Simulation summary

1. NaGe5 [#113], In at the Ge position (7-fold site), 10% In doping: LAK (remark: doubtful) density of states within about 0.4 eV of the Fermi level 0.212 states/eV per atom
2. PtNi3Si4 [P4mm], Co substituting for Ni (site 2 of 3), 8.33% Co: DFT-PBE density of states within about 0.4 eV of the Fermi level 0.254 states/eV per atom
3. BaAl4 [#139], neutral Al vacancy (5-fold site), calculated in a cell of 45 atoms: DFT-PBEsol density of states within about 0.4 eV of the Fermi level 0.320 states/eV per atom
4. Zr2N [#136], Nb at the Zr position, 25% Nb doping: MS2 density of states within about 0.4 eV of the Fermi level 0.464 states/eV per atom
5. InNa3O2 [#47], neutral In vacancy, calculated in a cell of 24 atoms: DFT-PBE density of states within about 0.4 eV of the Fermi level 0.231 states/eV per atom
6. AuCoAs2 [#164], neutral As vacancy, calculated in a cell of 36 atoms: DFT-PBE density of states within about 0.4 eV of the Fermi level 0.692 states/eV per atom
7. A15 Mo3Si, neutral interstitial O, calculated in a cell of 32 atoms: MS2 density of states within about 0.4 eV of the Fermi level 0.455 states/eV per atom
8. TaSi2 [#70], Zr at the Ta position, 25% Zr doping: DFT (LDA) density of states within about 0.4 eV of the Fermi level 0.307 states/eV per atom
9. Nb2Mo2Se5Te3 [Pm], neutral Mo vacancy (site 1 of 2), 24-atom cell: DFT-PBE (remark: doubtful: the average over energy may be far from the value at the Fermi level itself, and can even change the other way) density of states within about 0.4 eV of the Fermi level 0.659 states/eV per atom
10. W3ReS8 [#25], Cl at the S position (site 4 of 4), 6.25% Cl doping: r2SCAN+rVV10 density of states within about 0.4 eV of the Fermi level 0.129 states/eV per atom
11. AuAlSb4O12 [#10], neutral Sb vacancy (site 1 of 2), calculated in a cell of 36 atoms: DFT-PBEsol density of states within about 0.4 eV of the Fermi level 0.209 states/eV per atom
12. CSi3 [#8]: DFT-PBE density of states within about 0.4 eV of the Fermi level 0.202 states/eV per atom